Formula; System; Functional; Remark; ¹⁷O NMR quadrupolar coupling parameter C_Q [MHz]
amorphous InGaZnO₄ (a-InGaZnO₄); "O atom (bonded to 1 In and 2 Zn; 2.67 Å from the defect) at an O vacancy (charge +2; the missing O was bonded to 1 In, 1 Ga and 1 Zn; nearest metals Ga at 2.1 Å, Zn at 2.1 Å, In at 2.5 Å, Ga at 3.0 Å and Zn at 3.4 Å)"; LAK on r2SCAN geometries; "such values missed their lab check; a learned potential made the glass"; 4.64